* Cs3LiTi7O16 (P1, triclinic), titanium vacancy, Wyck. 1a, frac. coords. 0.2 0.1 0.62: r²SCAN with HSE06 band edges E(3+/4+) - E_VBM 0.04 eV, E_CBM - E(3+/4+) 4.52 eV, E(0/1+) - E_VBM 1.35 eV, E_CBM - E(0/1+) 3.21 eV, E(1−/0) - E_VBM 1.41 eV, E_CBM - E(1−/0) 3.15 eV
* anatase TiO2 (I41/amd), interstitial Cu: DD-RSH-CAM (remark: further charges may be stable) E(2+/3+) - E_VBM 0.88 eV, E_CBM - E(2+/3+) 3.76 eV, E(1+/2+) - E_VBM 4.49 eV, E_CBM - E(1+/2+) 0.15 eV
* ordered Mg0.5Cd0.5Se (P3m1, trigonal), cadmium-site thulium: HSE06 (remark: 4f levels left out) E(0/1+) - E_VBM 2.33 eV, E_CBM - E(0/1+) 0.04 eV
* zinc-blende Si0.5Ge0.5 (F-43m, cubic), germanium divacancy, atomically ordered alloy: HSE06 (remark: v_Ge–v_Ge(-1) can rearrange into a lower defect; v_Ge–v_Ge(-2) can rearrange into a lower defect; a lower state of v_Ge–v_Ge(-2) may be missing) E(2−/1−) - E_VBM 0.62 eV, E_CBM - E(2−/1−) 0.48 eV
* ZnBe2Se3 (Cc), Gd on Zn's site: r²SCAN with HSE06 band edges (remark: 4f levels left out) E(0/1+) - E_VBM 2.81 eV, E_CBM - E(0/1+) 0.73 eV
* LaCuTeS (P21/c, monoclinic), tellurium-site nitrogen: r²SCAN with HSE06 band edges E(1−/0) - E_VBM 0.01 eV, E_CBM - E(1−/0) 1.05 eV
* cubic zirconium oxysulfide, zirconium-site iron: r²SCAN with HSE06 band edges E(2−/1−) - E_VBM 2.38 eV, E_CBM - E(2−/1−) 1.16 eV
* orthorhombic bismuth metasilicate (Cmc21, orthorhombic), bismuth-site samarium: r²SCAN with HSE06 band edges (remark: further charges may be stable; 4f levels left out) E(0/2+) - E_VBM 0.57 eV, E_CBM - E(0/2+) 3.45 eV